{"formula": "GeSi3", "sg": "P3m1", "case": "at 2 GPa", "xc": "DFT-PBEsol", "remark": "doubtful: the gap is so narrow that the bands may be inverted", "electron band mass [mₑ]": 0.27}
{"formula": "strontium zinc molybdenum oxide (Sr2ZnMoO6)", "sg": "I4/m", "xc": "DFT-PBEsol", "electron band mass [mₑ]": 1.69}
{"formula": "cesium bismuth bromide (Cs3Bi2Br9)", "sg": "P-3m1", "case": "+4.5% uniaxial strain along [1-100], other dimensions held", "xc": "DFT-PBEsol", "electron band mass [mₑ]": 0.40}
{"formula": "In2AlGaO6", "sg": "Cm", "case": "+1.5% biaxial strain in the (001) plane", "xc": "DFT-PBEsol", "electron band mass [mₑ]": 0.24}
{"formula": "magnesium scandium sulfide (MgSc2S4)", "sg": "Fd-3m", "xc": "DFT-PBE", "electron band mass [mₑ]": 0.53}
{"formula": "indium selenide (InSe)", "case": "2D slab", "xc": "DFT (LDA)", "electron band mass [mₑ]": 0.17}
{"formula": "Li3Bi intermetallic", "sg": "P63/mmc", "case": "-1.6% uniaxial strain along [0001]", "xc": "DFT-PBE", "electron band mass [mₑ]": 0.28}
{"formula": "indium gallium oxide (InGaO3)", "sg": "R-3", "case": "+2.4% biaxial strain in the (0001) plane, other dimensions held", "xc": "GLLB-SC", "electron band mass [mₑ]": 0.23}
{"formula": "ordered Ba0.5Sr0.5TiO3", "sg": "Pmm2", "xc": "DFT-PBE", "electron band mass [mₑ]": 0.60}
{"formula": "LaTa3O9", "sg": "C2/m", "case": "+1% uniaxial strain along [010]", "xc": "DFT-PBEsol", "remark": "doubtful", "electron band mass [mₑ]": 0.46}
{"formula": "rubidium cesium scandium fluoride (Rb2CsScF6)", "sg": "I4/m", "case": "+2.4% biaxial strain in the (110) plane, other dimensions held", "xc": "DFT-r2SCAN", "electron band mass [mₑ]": 0.53}
{"formula": "scandium cadmium indium oxide (ScCdInO4)", "sg": "Imma", "case": "-3% uniaxial strain along [100]", "xc": "DFT-r2SCAN", "electron band mass [mₑ]": 0.29}
{"formula": "Ge5Si9", "sg": "R3m", "case": "-0.75% uniaxial strain along [0001]", "xc": "DFT (LDA)", "electron band mass [mₑ]": 0.26}
{"formula": "tin magnesium oxide (SnMgO2)", "sg": "P21/m", "xc": "r²SCAN+D3(BJ)", "electron band mass [mₑ]": 0.60}
{"formula": "Si2GeO6", "sg": "C222", "case": "+2% biaxial strain in the (100) plane, other dimensions held", "xc": "DFT-PBEsol", "electron band mass [mₑ]": 0.53}
{"formula": "strontium hafnium titanium oxide (Sr3HfTi2O9)", "sg": "P4/mmm", "case": "at 7.5 GPa", "xc": "DFT-r2SCAN", "electron band mass [mₑ]": 0.64}